[r²SCAN+rVV10//rev-vdW-DF2] elementary step CNC(CH3)(O)NC* + * → CNC(CH3)NC* + O* on Ni(111) (remark: the same calculation in rev-vdW-DF2 missed its lab check): energy barrier for the surface reaction from the adsorbed initial state = 0.14 eV
[r2SCAN] amorphous InGaZnO4, O atom (bonded to 1 In, 1 Ga and 1 Zn; 3.11 Å from the defect) at interstitial H (charge -1; as H on metal; nearest metals Zn at 1.7 Å, Ga at 1.7 Å, Zn at 2.7 Å, Ga at 3.2 Å and Ga at 3.2 Å) (remark: such values missed their lab check; a learned potential made the glass; usually not the lowest form at this charge): ¹⁷O quadrupolar coupling constant C_Q = 4.93 MHz, quadrupolar asymmetry = 0.50